Computed values

amorphous InGaZnO4 with a low mass density of 4.75 g cm⁻³, Ga atom (with a share of the trapped electrons; neighbours O at 1.94, 1.97 and 1.98 Å; nearest metal Zn at 2.55 Å; 1.5 Å from the defect) at an O vacancy (charge 0; the missing O was bonded to 1 Ga and 2 Zn; nearest metals Ga at 1.5 Å, Zn at 1.7 Å, Zn at 2.8 Å, In at 3.1 Å and Ga at 3.6 Å)
functional: r2SCAN
remark: not checked against measurements; a learned potential made the glass; with the core hole its sign may differ
initial-state Ga 1s binding-energy shift (relative to its element's mean in the defect-free film): 0.34 eV
initial-state Ga 1s binding-energy shift (relative to the same atom without the defect): -0.06 eV